Simulation summary

We ran HSE06 on r²SCAN geometries on an In atom (bonded to 5 O and 1 H; to 6 O without the defect; 2.35 Å from the defect) at an O vacancy holding one H (charge -1; as H on metal; the missing O was bonded to 3 In and 1 Ga; nearest metals Ga at 1.5 Å, Zn at 1.9 Å, Ga at 2.2 Å, Zn at 3.2 Å and Ga at 3.3 Å) in amorphous-phase InGaZnO4 (remark: such values missed their lab check, which had only other elements; a learned potential made the glass; metals trap two of the electrons, and in HSE06 such forms are almost never as stable as charge +1) and found that its ¹¹⁵In NMR quadrupolar coupling parameter C_Q is -196 MHz.